{"compound": "LaAlO3 (lanthanum aluminum oxide)", "space_group": "Imma", "method": "HSE12", "calculated band gap [eV]": 5.66, "expt.": "LaAlO3 (phase not stated): band gap 5.8 eV"}
{"compound": "Au-Ag compound AuAg6", "space_group": "R-3m", "system": "at 10 GPa", "method": "GFN1-xTB (tight binding)", "average volume per atom [Å3/atom]": 17.8}
{"compound": "Sr3CaCd4O8 (strontium calcium cadmium oxide)", "space_group": "Pm", "method": "GGA-PBEsol", "E_f [eV/atom]": -1.98}
{"compound": "KAg3CdC6N6", "space_group": "P312", "system": "+0.5% biaxial strain in the (0001) plane", "method": "r²SCAN", "unit cell dimension a [Å]": 6.798, "unit-cell parameter c [Å]": 8.460, "calculated density [g/cm3]": 3.096, "mean nearest-neighbour distance [Å]": 1.488, "d_min(N–first shell) [Å]": 1.165, "maximum first-shell N–neighbour separation r_max [Å]": 1.165}